DFT-LDA gives GaGeSe (space group No. 12) an average volume per atom of 23.3 Å³ per atom. r²SCAN gives Ni4Au3 (space group I4/mmm) an average volume per atom of 13.6 Å³ per atom. GGA-PBEsol predicts that BaPtAl2 (space group No. 160) has an average volume per atom of 24.8 Å³ per atom. r²SCAN gives YPt2Ni3 (space group No. 191) an average volume per atom of 15.3 Å³ per atom. r2SCAN+D3(BJ) gives Nb3V3Mo6Si4 (space group P1) an average volume per atom of 14.4 Å³ per atom. PET-MAD-S 1.6 (machine-learned potential) predicts that BeCd3Se4 (space group P-43m) has an average volume per atom of 25.4 Å³ per atom. GGA-PBEsol predicts that Y7Ni2Se2 (space group No. 44) has an average volume per atom of 23.6 Å³ per atom. SevenNet-l3i5 (machine-learned potential) gives Mg3CoAu2 (space group No. 123) (remark: doubtful: it relaxed to a cell whose proportions differ from the given one's by over 8%) an average volume per atom of 16.9 Å³ per atom. r²SCAN predicts that Sc5Ni4Zn (space group P4/mmm) has an average volume per atom of 16.2 Å³ per atom. GGA-PBEsol gives Cs2MgBr4 (space group No. 139) an average volume per atom of 35.7 Å³ per atom. OFR2 gives ordered Al0.75In0.25P0.25As0.25Sb0.5 (space group No. 38) an average volume per atom of 26.3 Å³ per atom. GGA-PBEsol gives hexagonal LaCl3 (space group P63/m) an average volume per atom of 25.7 Å³ per atom. OFR2 predicts that vacancy-ordered double perovskite Rb2SnBr6 (space group Fm-3m) has an average volume per atom of 32.8 Å³ per atom. r²SCAN predicts that YbHg3 (space group No. 194) has an average volume per atom of 23.7 Å³ per atom. PET-OMat-S (machine-learned potential) gives TiZnGa (space group P-6m2) an average volume per atom of 15.5 Å³ per atom. r2SCAN+rVV10 predicts that TiNiGe2 (space group No. 129) has an average volume per atom of 14.3 Å³ per atom.